rhodochrosite (MnCO3) in R-3c, +2% uniaxial strain along [0001], other dimensions held | r2SCAN (remark: doubtful) | orientationally averaged effective hole mass (harmonic average) 3.227 m_0
CdGa4Sb4Se in R3m, -0.8% biaxial strain in the (0001) plane | HSE06 | average volume per atom 28.6 Å³ per atom
Ti4MoGeSi2 in Imm2, no. 44, biaxially strained by +2.4% in the (001) plane, cell otherwise fixed | HISS | calculated electronic band gap 0.00 eV
Rb4ZrTiP4 in I222, no. 23 | HSE06 | Θ_D (elastic) 183.8 K
Pt8Ag in I4/mmm, no. 139 | MVS | calculated electronic band gap 0.00 eV
Mg2InVO6 in R3 | TM | calculated min. direct gap 1.867 eV
CaAuZn2Ga in I4mm, no. 107 | r2SCAN | average volume per atom 19.4 Å³ per atom
Ti3Pt2Ni in P21/m, no. 11 | r2SCAN (remark: doubtful: it relaxed to a cell whose proportions differ from the given one's by over 8%) | bulk modulus B_0 166 GPa